Calculations on rock salt zirconium monoarsenide with DFT-r2SCAN yield a G of 68 GPa and a Young's modulus (Y) of 173 GPa.

With DFT-r2SCAN, we obtain for IrPd2Ag (R-3m) a G of 73 GPa and a Young's modulus (Y) of 194 GPa.

With DFT-r2SCAN, we obtain for rhombohedral Ca₃Au₄ (R-3, rhombohedral) a G of 18 GPa and a Young's modulus (Y) of 49 GPa.

With DFT-r2SCAN, we obtain for cubic Ra₆ThO₈ (Fm-3m, cubic) a G of 33 GPa and a Young's modulus (Y) of 86 GPa.

Calculations on orthorhombic Cs₄Ta₂S₁₁ (Pca2₁, orthorhombic) with r²SCAN+rVV10 yield a G of 9 GPa and a Young's modulus (Y) of 23 GPa.

With DFT-r2SCAN, we obtain for tetragonal ordered MgSn₀.₅Ge₀.₅N₂ (I-4, tetragonal) a G of 76 GPa and a Young's modulus (Y) of 194 GPa.

Calculations on Sr3PbHf4Ge4O20 (P-1) with DFT-r2SCAN yield a G of 46 GPa and a Young's modulus (Y) of 121 GPa.

With DFT-r2SCAN, we obtain for tetragonal AuHg₂ (I4/mcm, tetragonal) a G of 8 GPa and a Young's modulus (Y) of 24 GPa.

With DFT-r2SCAN, we obtain for Y2CrO5 (Pnma) a G of 71 GPa and a Young's modulus (Y) of 183 GPa.

Calculations on orthorhombic Pd₅Au₂In₂ (Cmcm, orthorhombic) with DFT-r2SCAN yield a G of 45 GPa and a Young's modulus (Y) of 123 GPa.

With DFT-r2SCAN, we obtain for monoclinic lanthanum vanadate (P2₁/c, monoclinic) a G of 42 GPa and a Young's modulus (Y) of 112 GPa.

Calculations on rhombohedral Ga₄Sn (R-3m, rhombohedral) with r²SCAN+rVV10 yield a G of 14 GPa and a Young's modulus (Y) of 40 GPa.

Calculations on Ra2BaNiO4 (P4/nmm) with r²SCAN+U yield a G of 36 GPa and a Young's modulus (Y) of 94 GPa.

Calculations on Sc5MgB4N4 (R-3m) with DFT-r2SCAN yield a G of 146 GPa and a Young's modulus (Y) of 345 GPa.

Calculations on K2PrSbS4 (P21) with r²SCAN+rVV10 yield a G of 21 GPa and a Young's modulus (Y) of 52 GPa.

Calculations on hexagonal MgCu₃ (P6₃/mmc, hexagonal) with DFT-r2SCAN yield a G of 38 GPa and a Young's modulus (Y) of 102 GPa.

With DFT-r2SCAN, we obtain for RuGe (Pm-3m) a G of 75.1 GPa and a Young's modulus (Y) of 204 GPa.

Calculations on tetragonal Pd₅SnGe₂ (I4/mcm, tetragonal) with DFT-r2SCAN yield a G of 37 GPa and a Young's modulus (Y) of 102 GPa.

Calculations on Re3Ru2OsB9 (R3m) with DFT-r2SCAN yield a G of 208 GPa and a Young's modulus (Y) of 519 GPa.

With DFT-r2SCAN, we obtain for orthorhombic HgPdTe (Pnma, orthorhombic) a G of 7 GPa and a Young's modulus (Y) of 19 GPa.

Calculations on trigonal NaSc(SeO₃)₂ (P-3, trigonal) with r²SCAN+rVV10 yield a G of 22 GPa and a Young's modulus (Y) of 53 GPa.

With r²SCAN+rVV10, we obtain for triclinic Tl₃InNb₄O₈F₈ (P1, triclinic) a G of 22 GPa and a Young's modulus (Y) of 58 GPa.

With DFT-r2SCAN, we obtain for cubic LiNi₃O₄ (Pm-3m, cubic) a G of 107 GPa and a Young's modulus (Y) of 274 GPa.

Calculations on tetragonal Sc₄TaN₅ (I4/m, tetragonal) with DFT-r2SCAN yield a G of 185 GPa and a Young's modulus (Y) of 443 GPa.

Calculations on hexagonal niobium monosulfide (P-6m2, hexagonal) with DFT-r2SCAN yield a G of 106 GPa and a Young's modulus (Y) of 269 GPa.

With DFT-r2SCAN, we obtain for tetragonal Li₂Ti₂CoIrSi₂ (I-42d, tetragonal) a G of 107 GPa and a Young's modulus (Y) of 266 GPa.

Calculations on monoclinic Fe₃Ge₂O₈ (P2₁/c, monoclinic) with r²SCAN+U yield a G of 69 GPa and a Young's modulus (Y) of 177 GPa.

Calculations on tetragonal LaB₂C₂ (P4/mbm, tetragonal) with DFT-r2SCAN yield a G of 120 GPa and a Young's modulus (Y) of 292 GPa.

Calculations on hexagonal CaAl₃ (P6₃/mmc, hexagonal) with DFT-r2SCAN yield a G of 36 GPa and a Young's modulus (Y) of 92 GPa.

With DFT-r2SCAN, we obtain for rhombohedral gallia (R-3, rhombohedral) a G of 79 GPa and a Young's modulus (Y) of 210 GPa. Experimentally, Ga2O3 (β, C2/m) has a shear modulus of 88 GPa (298 K, Voigt average of measured single-crystal stiffnesses) and a Young's modulus of 261 GPa (single crystal, thin suspended crystal, nanomechanical resonator).

With r²SCAN+rVV10, we obtain for cubic BiCuSe₂ (Fd-3m, cubic) a G of 19 GPa and a Young's modulus (Y) of 52.4 GPa.

Calculations on cubic Gd₃O₃N (I4₁32, cubic) with DFT-r2SCAN yield a G of 58 GPa and a Young's modulus (Y) of 147 GPa.